Calculated properties

Formula, Space group, Functional, Bulk modulus B0 [GPa]
TaPt2Ni, "Pmmn, #59", PBEsol, 278